Q: What does scalar-relativistic ωB97M-V give for a pair of neutral B and Al atoms in vacuum (lowest electronic state found, head-on collision, by centre-of-mass energy) (remark: not checked against measurements)?
A: The distance of closest approach (at 1 eV) is 1.540 Å, the distance of closest approach (at 3 eV) is 1.438 Å, the distance of closest approach (at 10 eV) is 1.231 Å, the distance of closest approach (at 30 eV) is 0.939 Å, the distance of closest approach (at 100 eV) is 0.640 Å and the distance of closest approach (at 300 eV) is 0.4399 Å.

Task: estimate the scalar-relativistic ωB97M-V result for a pair of neutral Cu and Ga atoms in vacuum (lowest electronic state found, head-on collision, by centre-of-mass energy) (remark: not checked against measurements).
Answer: distance of closest approach (at 1 eV) 1.743 Å, distance of closest approach (at 3 eV) 1.642 Å, distance of closest approach (at 10 eV) 1.456 Å, distance of closest approach (at 30 eV) 1.239 Å, distance of closest approach (at 100 eV) 0.997 Å and distance of closest approach (at 300 eV) 0.779 Å

Task: estimate the scalar-relativistic MP2 result for a pair of neutral O and Si atoms in vacuum (lowest electronic state found, head-on collision, by centre-of-mass energy) (remark: not checked against measurements).
Answer: distance of closest approach (at 1000 eV) 0.3179 Å and distance of closest approach (at 3000 eV) 0.1874 Å

Task: estimate the scalar-relativistic ωB97M-V result for a pair of neutral Cd and Hg atoms in vacuum (lowest electronic state found, head-on collision, by centre-of-mass energy) (remark: not checked against measurements).
Answer: distance of closest approach (at 1000 eV) 0.760 Å and distance of closest approach (at 3000 eV) 0.558 Å

Q: What does scalar-relativistic MP2 give for a pair of neutral Be and Co atoms in vacuum (lowest electronic state found, head-on collision, by centre-of-mass energy) (remark: not checked against measurements; less sure, as one determinant describes the pair poorly)?
A: The distance of closest approach (at 3 eV) is 1.389 Å.

Task: estimate the scalar-relativistic ωB97M-V result for a pair of neutral F and Na atoms in vacuum (lowest electronic state found, head-on collision, by centre-of-mass energy) (remark: not checked against measurements).
Answer: distance of closest approach (at 1000 eV) 0.3061 Å and distance of closest approach (at 3000 eV) 0.1751 Å

Task: estimate the scalar-relativistic PBE0 result for a pair of neutral Ne and Ni atoms in vacuum (lowest electronic state found, head-on collision, by centre-of-mass energy) (remark: not checked against measurements).
Answer: distance of closest approach (at 1000 eV) 0.4082 Å and distance of closest approach (at 3000 eV) 0.2655 Å

Q: What does scalar-relativistic r²SCAN give for a pair of neutral Na and Tc atoms in vacuum (lowest electronic state found, head-on collision, by centre-of-mass energy) (remark: not checked against measurements)?
A: The distance of closest approach (at 1000 eV) is 0.4907 Å and the distance of closest approach (at 3000 eV) is 0.3219 Å.

Q: What does scalar-relativistic Hartree-Fock give for an isolated pair of neutral H and F atoms (lowest electronic state found, head-on collision, by centre-of-mass energy) (remark: not checked against measurements)?
A: The distance of closest approach (at 1000 eV) is 0.0824 Å.

Q: What does scalar-relativistic PBE0 give for a pair of neutral Sb and W atoms in vacuum (lowest electronic state found, head-on collision, by centre-of-mass energy) (remark: not checked against measurements)?
A: The distance of closest approach (at 300 eV) is 0.993 Å, the distance of closest approach (at 1000 eV) is 0.744 Å and the distance of closest approach (at 3000 eV) is 0.549 Å.

Q: What does scalar-relativistic r²SCAN give for a pair of neutral Na and Al atoms in vacuum (lowest electronic state found, head-on collision, by centre-of-mass energy) (remark: not checked against measurements)?
A: The distance of closest approach (at 1 eV) is 2.076 Å, the distance of closest approach (at 3 eV) is 1.776 Å, the distance of closest approach (at 10 eV) is 1.359 Å, the distance of closest approach (at 30 eV) is 1.046 Å, the distance of closest approach (at 100 eV) is 0.787 Å and the distance of closest approach (at 300 eV) is 0.568 Å.

Q: What does scalar-relativistic r²SCAN give for a pair of neutral Ca and Fe atoms in vacuum (lowest electronic state found, head-on collision, by centre-of-mass energy) (remark: not checked against measurements)?
A: The distance of closest approach (at 1000 eV) is 0.4984 Å and the distance of closest approach (at 3000 eV) is 0.3329 Å.

Task: estimate the scalar-relativistic Hartree-Fock result for a pair of neutral Pd and Os atoms in vacuum (lowest electronic state found, head-on collision, by centre-of-mass energy) (remark: not checked against measurements; lacks spin-orbit coupling, which matters here).
Answer: distance of closest approach (at 1 eV) 2.105 Å, distance of closest approach (at 3 eV) 1.954 Å, distance of closest approach (at 10 eV) 1.719 Å, distance of closest approach (at 30 eV) 1.462 Å and distance of closest approach (at 100 eV) 1.190 Å

Task: estimate the scalar-relativistic MP2 result for a pair of neutral In and Bi atoms in vacuum (lowest electronic state found, head-on collision, by centre-of-mass energy) (remark: not checked against measurements).
Answer: distance of closest approach (at 300 eV) 1.039 Å

Task: estimate the scalar-relativistic MP2 result for an isolated pair of neutral Mo and Re atoms (lowest electronic state found, head-on collision, by centre-of-mass energy) (remark: not checked against measurements; lacks spin-orbit coupling, which matters here; far from CCSD(T), as second order isn't enough).
Answer: distance of closest approach (at 1 eV) 1.560 Å, distance of closest approach (at 3 eV) 1.537 Å, distance of closest approach (at 10 eV) 1.470 Å and distance of closest approach (at 30 eV) 1.345 Å

Q: What does scalar-relativistic r²SCAN give for a pair of neutral Rb and Pt atoms in vacuum (lowest electronic state found, head-on collision, by centre-of-mass energy) (remark: not checked against measurements)?
A: The distance of closest approach (at 300 eV) is 0.949 Å, the distance of closest approach (at 1000 eV) is 0.707 Å and the distance of closest approach (at 3000 eV) is 0.518 Å.

Q: What does scalar-relativistic MP2 give for a pair of neutral Y and Zr atoms in vacuum (lowest electronic state found, head-on collision, by centre-of-mass energy) (remark: not checked against measurements)?
A: The distance of closest approach (at 1 eV) is 1.893 Å, the distance of closest approach (at 3 eV) is 1.813 Å, the distance of closest approach (at 30 eV) is 1.434 Å, the distance of closest approach (at 100 eV) is 1.162 Å, the distance of closest approach (at 300 eV) is 0.909 Å and the distance of closest approach (at 1000 eV) is 0.648 Å.

Task: estimate the scalar-relativistic PBE0 result for a pair of neutral Ar and Hg atoms in vacuum (lowest electronic state found, head-on collision, by centre-of-mass energy) (remark: not checked against measurements).
Answer: distance of closest approach (at 1000 eV) 0.625 Å and distance of closest approach (at 3000 eV) 0.4379 Å

Task: estimate the scalar-relativistic CCSD(T) result for a pair of neutral Ti and Se atoms in vacuum (lowest electronic state found, head-on collision, by centre-of-mass energy) (remark: not checked against measurements).
Answer: distance of closest approach (at 1 eV) 1.717 Å, distance of closest approach (at 3 eV) 1.653 Å, distance of closest approach (at 10 eV) 1.508 Å, distance of closest approach (at 30 eV) 1.304 Å, distance of closest approach (at 300 eV) 0.783 Å and distance of closest approach (at 1000 eV) 0.540 Å

Task: estimate the scalar-relativistic PBE0 result for a pair of neutral B and Ge atoms in vacuum (lowest electronic state found, head-on collision, by centre-of-mass energy) (remark: not checked against measurements).
Answer: distance of closest approach (at 1 eV) 1.464 Å, distance of closest approach (at 3 eV) 1.382 Å, distance of closest approach (at 10 eV) 1.219 Å, distance of closest approach (at 30 eV) 0.993 Å, distance of closest approach (at 100 eV) 0.727 Å and distance of closest approach (at 300 eV) 0.527 Å

Q: What does scalar-relativistic CCSD(T) give for an isolated pair of neutral V and Au atoms (lowest electronic state found, head-on collision, by centre-of-mass energy) (remark: not checked against measurements)?
A: The distance of closest approach (at 3000 eV) is 0.4613 Å.

Q: What does scalar-relativistic Hartree-Fock give for a pair of neutral O and Te atoms in vacuum (lowest electronic state found, head-on collision, by centre-of-mass energy) (remark: not checked against measurements)?
A: The distance of closest approach (at 1000 eV) is 0.4738 Å and the distance of closest approach (at 3000 eV) is 0.3057 Å.

Q: What does scalar-relativistic Hartree-Fock give for a pair of neutral B and Ca atoms in vacuum (lowest electronic state found, head-on collision, by centre-of-mass energy) (remark: not checked against measurements)?
A: The distance of closest approach (at 1000 eV) is 0.3028 Å and the distance of closest approach (at 3000 eV) is 0.176 Å.

Q: What does scalar-relativistic MP2 give for an isolated pair of neutral B and Mn atoms (lowest electronic state found, head-on collision, by centre-of-mass energy) (remark: not checked against measurements)?
A: The distance of closest approach (at 3 eV) is 1.248 Å, the distance of closest approach (at 10 eV) is 1.078 Å, the distance of closest approach (at 100 eV) is 0.683 Å, the distance of closest approach (at 300 eV) is 0.4969 Å, the distance of closest approach (at 1000 eV) is 0.3112 Å and the distance of closest approach (at 3000 eV) is 0.1898 Å.